Computed values

Within HSE06, a defect pair of interstitial H and a Mn dopant on a Ga site in GaN (charge 0, spin 5/2, about C3v symmetry, nucleus: Ga with 4 N at 1.90 to 1.96 Å, 3.28 Å from the atom with the most spin, mean of 6 alike) (remark: the isotropic part lacks core polarization) is found to have a smallest-magnitude principal value of the ⁶⁹Ga hyperfine tensor of 13.0 MHz, a ⁶⁹Ga principal hyperfine coupling constant (second largest in magnitude) of 13.6 MHz and a largest-magnitude principal value of the ⁶⁹Ga hyperfine tensor of 15.8 MHz.
Al on Ga's site next to Li on Ga's site in β-Ga2O3 (C2/m) (charge 0, spin 1, on the Ga site with 4 O at a mean 1.84 Å and the Ga site with 6 O at a mean 2.00 Å, about C1 symmetry, nucleus: Ga with 4 O at 1.81 to 1.89 Å, 1.89 Å from the atom with the most spin) was studied in HSE06 (remark: the isotropic part lacks core polarization), where its smallest-magnitude principal value of the ⁶⁹Ga hyperfine tensor equals -39.1 MHz, its ⁶⁹Ga principal hyperfine coupling constant (second largest in magnitude) equals -40.6 MHz and its largest-magnitude principal value of the ⁶⁹Ga hyperfine tensor equals -41.5 MHz.